Calculated properties

[PET-MAD, harmonic (on a structure that the potential relaxed and DFT didn't)] K₄Y₃Cu₃S₈ (C2/m), element: Cu: frequency of the softest zone-centre optic mode with a machine-learning interatomic potential (negative when imaginary) = 26 1/cm, ω_max(Γ) (MLIP, no LO-TO splitting) = 389 1/cm, lowest phonon frequency at cell-doubling wavevectors from a machine-learning potential (negative if imaginary) = 12 1/cm, wavenumber of the largest imaginary mode from a machine-learned force field (written as negative, 0 if absent) = 0 1/cm, maximum phonon frequency (machine-learning potential) = 395 1/cm, first moment of the normalised phonon DOS from a machine-learned potential = 173 1/cm
[a learned potential, harmonic, on a structure that the potential relaxed and DFT didn't] Mg₂InNbO₆ (R3): frequency of the softest zone-centre optic mode with a machine-learning interatomic potential (negative when imaginary) = 170 1/cm, ω_max(Γ) (MLIP, no LO-TO splitting) = 775 1/cm, lowest phonon frequency at cell-doubling wavevectors from a machine-learning potential (negative if imaginary) = 108 1/cm, wavenumber of the largest imaginary mode from a machine-learned force field (written as negative, 0 if absent) = 0 1/cm, maximum phonon frequency (machine-learning potential) = 847 1/cm, first moment of the normalised phonon DOS from a machine-learned potential = 381 1/cm
[PET-MAD, harmonic (on a structure that the potential relaxed and DFT didn't)] K2Cu9S6 (Cm), element: Cu: frequency of the softest zone-centre optic mode with a machine-learning interatomic potential (negative when imaginary) = 23 1/cm, ω_max(Γ) (MLIP, no LO-TO splitting) = 321 1/cm, lowest phonon frequency at cell-doubling wavevectors from a machine-learning potential (negative if imaginary) = -20 1/cm, wavenumber of the largest imaginary mode from a machine-learned force field (written as negative, 0 if absent) = -20 1/cm, maximum phonon frequency (machine-learning potential) = 328 1/cm